acetic acid attack in water that cleaves the Ga–As bond of a Ga(OH)2(H2O)-AsH2 cluster used to model GaAs, 3 added explicit waters, c(etchant) = 1 mol/L, via initial addition of the new group to the metal by ωB97M-V/C-PCM//B3LYP-D4 (remark: this method missed its lab check; includes the metal's uptake of water; the metal may hold too few waters) => Gibbs energy of the first intermediate relative to the separated reactants (with the bond whole and a new group other than water on the metal, 25 °C) -20.8 kJ/mol, Gibbs energy of the second transition state relative to the separated reactants (H transfer, 25 °C) 67.0 kJ/mol
regular N site near the Si3N4/Si(001) interface, 2.0 Å into the amorphous Si3N4 from interface 2, total charge +1, reaction: H in a bond of the channel → H on the interface's N by DFT-HSE06 (remark: one path at one site in one model; not checked against measurements) => forward barrier 2.08 eV, reverse barrier 1.89 eV, reaction energy (final less initial state) 0.19 eV
ruthenium (10-10) surface, bare before adsorption, with 1.1 × 10¹⁴ N atoms/cm² adsorbed, in-plane supercell area: 0.92 nm2 by RPBE//r²SCAN+rVV10 (remark: r2SCAN+rVV10 missed its lab check on level shifts; r2SCAN+rVV10's magnetism here may be an artefact) => work function 4.71 eV, change in work function from the unmodified surface 0.15 eV
third transition state in the aqueous cleavage of the Si-N bond of Si(OSiH3)3-NHSiH3 (a cluster model of silicon oxynitride) by H2F3⁻, 3 further explicit waters, etchant at 1 mol/L, associative path; at this point: Si-N breaks by B3LYP-D4/C-PCM => Si-N distance (bond to the leaving group) 2.495 Å, magnitude of the imaginary frequency 152 cm-1
amorphous indium gallium zinc oxide with an atomic ratio of In:Ga:Zn = 1:2:1, O atom (bonded to 1 In, 2 Ga and 1 Zn at 2.00 to 2.19 Å), quenched, defect-free, sample ID 5 by r²SCAN with semicore states (remark: such values missed their lab check; a learned potential made the glass) => quadrupole coupling C_Q of ¹⁷O -1.61 MHz
In2O3 in the amorphous phase, O atom (bonded to 3 In; to 4 In without the defect; 3.40 Å from the defect) at an O vacancy (charge 0; the missing O was bonded to 3 In; nearest metals In at 1.8 Å, In at 2.0 Å, In at 2.6 Å, In at 3.5 Å and In at 3.8 Å) by HSE06 on r²SCAN geometries (remark: such values missed their lab check; a learned potential made the glass; the structure isn't a minimum in HSE06) => quadrupole coupling C_Q of ¹⁷O 3.72 MHz
Mo (molybdenum) (Im-3m), vacancy-mediated Ir diffusion, substituting for Mo, as a complex with a vacant Mo site by optB86b-vdW on r²SCAN geometries (remark: the same calculation in r2SCAN missed its lab check on differences between solutes) => activation energy of diffusion with equilibrium vacancies 3.49 eV, activation energy of diffusion at a fixed vacancy concentration 0.59 eV
Q³ α-cristobalite SiO2(101) surface (4.9 SiOH nm⁻²), band of the antisymmetric B-Cl stretch of Cl bonded to B (mixed with the skeletal bend at B bonded to two Cl and O; one mode per cell) at the reacting site after the step O-SiMe3* + BCl3 → O-BCl2* + SiMe3Cl (earlier: SiMe3(NMe2) binds at O-H and loses NMe2 as HNMe2), slab model with a cell area of 1.6 nm² by DFT-PBEsol (remark: the product may have lower forms) => mean length of the stretching bonds 1.752 Å
the sublimation 1/2 Ga2(CH2SiMe3)4(dmae)2(s) → GaC12H32NOSi2(g) (CH2SiMe3 has SMILES C[Si](C)(C)[CH2-]), molecular crystal, space group C2/c, 2 formula units per primitive cell, hypothetical packing copied from the In analogue by rev-vdW-DF2 (remark: this method missed its lab check on differences between like compounds; this functional's sublimation energies depend on the pseudopotentials) => static sublimation energy (no vibrations) 125.6 kJ/mol, sublimation enthalpy at 298 K (estimated as the static energy minus 2RT) 120.7 kJ/mol
MgO (magnesia) (Fm-3m), N atom occupying an O lattice site neighboring a Ti atom occupying a Mg lattice site (N_O–Ti_Mg), charge -1, spin 1, about C2 symmetry, nucleus: N with 5 Mg at 2.05 to 2.07 Å and 1 Ti at 2.08 Å, part of the defect, 2.08 Å from the atom with the most spin by DFT-HSE06 => principal ¹⁴N hyperfine value (smallest in size) -0.01 MHz, principal ¹⁴N hyperfine value (middle in size) -2.12 MHz, principal ¹⁴N hyperfine value (largest in size) -3.16 MHz, core-polarization part of the isotropic ¹⁴N hyperfine coupling -0.16 MHz
tetragonal (P42/nmc) Hf0.5Zr0.5O2 with Sc on 6.25% of the cation sites and H on 3.12% of the anion sites, stress-free, one quasi-random Hf15Zr15Sc2O62H2 cell by HSE06 on r²SCAN+rVV10 geometries (remark: not checked against measurements) => calculated band gap (counting any defect levels) 5.38 eV
wurtzite GaN with Mg on 16.7% of the cation sites and Ti on 16.7% of the cation sites, (0001) film at +2% biaxial strain, one quasi-random Ga32Mg8Ti8N48 cell by DFT-PBEsol (remark: not checked against measurements) => lattice constant a 3.297 Å, lattice constant c 5.101 Å
wurtzite zinc(II) oxide, Al atom occupying a Zn lattice site neighboring a Cu atom occupying a Zn lattice site (Al_Zn–Cu_Zn), lowest-energy structure taken separately for each charge by DD-r²SCAN (remark: its two charges lie on unlike sites or axes; not checked against measurements) => transition level above valence band (+1/0) 2.96 eV, pressure coefficient of the transition level's height above the valence band (+1/0) 1 meV/GPa, pressure coefficient of the transition level's depth below the conduction band (+1/0) 14 meV/GPa
an O vacancy with added H near the interface of HfO2/SiO2 on Si(001), 0.1 Å into the amorphous SiO2 from interface 1, the upper (001) face of Si against SiO2 by DFT-HSE06 (remark: one site in one model; not checked against measurements) => binding energy (positive if bound) relative to interstitial H 6.5 Å into the Si (Fermi level at the VBM of Si) 0.73 eV, binding energy (positive if bound) relative to interstitial H 6.5 Å into the Si (Fermi level at mid-gap of Si) 0.73 eV, binding energy (positive if bound) relative to interstitial H 6.5 Å into the Si (Fermi level at the CBM of Si) 0.64 eV
tetragonal barium titanium oxide, Ag atom occupying a Ba lattice site (Ag_Ba), each chemical potential set to the energy per atom of the pure element by r²SCAN with HSE06 band edges (remark: the perfect host is probably unstable at 0 K; not checked against measurements) => formation energy with Fermi level in mid gap 7.03 eV, most stable charge with Fermi level in mid gap -1 e
amorphous indium gallium zinc oxide with an atomic ratio of In:Ga:Zn = 2:1:3, Zn atom (bonded to 4 O; 2.44 Å from the defect) at interstitial H (charge -1; as H on metal; nearest metals In at 1.8 Å, Zn at 2.4 Å, Zn at 2.5 Å, In at 2.8 Å and Zn at 3.0 Å) by DFT-r2SCAN (remark: such values missed their lab check; a learned potential made the glass; usually not the lowest form at this charge) => quadrupole coupling C_Q of ⁶⁷Zn 26.6 MHz, field-gradient asymmetry η 0.78
clean C54 TiSi2(001) surface, Cl atom (bonded to Si, and to Ti of the surface; one of 2 alike) of intact adsorbed SiCl2, areal coverage of 0.64 per square nanometer by r²SCAN+rVV10 (remark: the thin slab distorts; the surface is metastable, as it has a lower form; at best metastable, as a reacted form is lower) => bond length Cl-Si 2.15 Å, bond length Cl-Ti (to the surface) 2.80 Å, height above the adsorbate-free surface's top heavy atom 2.7 Å
clean (110)-oriented AlAs surface, reaction Te (adatom) + As (top layer) → Te (top layer) + As (adatom) (an adatom's exchange into the top layer), 1.36 nm² simulation cell by transition-state theory on HSE06-D3(BJ)//r²SCAN+rVV10 (remark: not checked against measurements) => log10 of the rate constant of crossing the barrier in s⁻¹ (400 °C) 6.7, log10 of the rate constant of crossing the barrier in s⁻¹ (550 °C) 7.8, log10 of the rate constant of crossing the barrier in s⁻¹ (700 °C) 8.5
interstitial Cl in a stack of amorphous HfO2 and amorphous SiO2 between TiN(001) electrodes with 1.7 more O per nm², 2.3 Å from the electrode's outer plane at interface 1 (with the amorphous HfO2), 8.6×10¹³ per cm² by DFT-r2SCAN (remark: one site in one model; the defect moves or rebonds away from this site; includes a wider rearrangement of the stack; only its sign was checked against measurements) => shift of the electron barrier (positive if the effective work function rises) 0.48 eV
reaction Al(N(CH3)2)3* → Al(N(CH3)2)2* + N(CH3)2* on Al-terminated θ-CuAl2(001) precovered with 21.9 Cu per nm², periodic surface cell of 1.83 square nanometres by RPBE//rev-vdW-DF2 (remark: the layer has a lower arrangement that the search missed; the surface itself rearranges; the layer rearranges into a lower form than its reference; the layer is metastable) => energy of the transition state relative to the gas-phase reactant -0.20 eV, energy of the transition state less that on the clean surface, both relative to the gas 0.28 eV
loss of one H atom from adsorbed Ir(CH2CHCH2)3 to the Ir(211) surface, leaving Ir(CH2CHCH2)2(CH2CHCH)* and H*, at a NH precoverage of 7.7 per nm², periodic surface cell of 1.82 square nanometres by harmonic transition-state theory on optB88-vdW//rev-vdW-DF2 (remark: the same calculation in rev-vdW-DF2 missed its lab check on clean surfaces' barriers; the layer rearranges into a higher form than its reference, and a lower one may exist; may be too fast, as any rise to the separated fragments isn't counted) => log10 of the forward rate constant in s⁻¹ (200 °C) 10.2, log10 of the forward rate constant in s⁻¹ (300 °C) 10.6, log10 of the forward rate constant in s⁻¹ (400 °C) 10.9, log10 of the reaction probability per collision from the gas (300 °C, if the layer doesn't block it) 0.0
rhombohedral perovskite lanthanum aluminum oxide, Hf atom occupying an Al lattice site neighboring a vacancy on the O sublattice (Hf_Al–V_O), lowest-energy structure taken separately for each charge by DFT-HSE06 (remark: rough, as the host's stress is far from linear; not checked against measurements) => pressure coefficient of the transition level's height above the valence band (+1/0) 1 meV/GPa, pressure coefficient of the transition level's depth below the conduction band (+1/0) -10 meV/GPa
HCO(a) → CH(a) + O(a) on HfN(100)-Hf/N by rev-vdW-DF2 (remark: not checked against measurements) => reaction energy (each species adsorbed separately) 0.03 eV
4H-carborundum (P63mc), Mg atom occupying a Si lattice site neighboring a P atom occupying a C lattice site (Mg_Si–P_C), 4H polytype, charge 0, spin 1/2, on the quasi-cubic site of C and the quasi-cubic site of Si, about Cs symmetry, nucleus: C with 4 Si at 1.88 to 1.90 Å, 2.83 Å from the atom with the most spin, mean of 2 alike by DD-PBE0 on HSE06 geometries => isotropic ¹³C hyperfine coupling a 10.2 MHz, axial ¹³C hyperfine coupling b (A∥ = a + 2b) 6.97 MHz, net spin on the atom (in its Voronoi cell) 0.061 electrons